We ran rev-vdW-DF2 on cyclo-C(CH2C)CHCHCHCH adsorbed on Ir(100) and found that its d_min(C–Ir), adsorbate C to surface Ir is 1.93 Å and its longest C-C bond length in the adsorbate is 1.52 Å. We ran rev-vdW-DF2 on adsorbed CH3 on IrAl(110) (mixed Al/Ir termination, 15.6 Ir/nm² preadsorbed) (1.02 nm² surface supercell) (remark: an adsorbed state may be short-lived) and found that its d_min(C–Ir), adsorbate C to surface Ir is 2.06 Å and its d(C–H) in the adsorbate is 1.10 Å.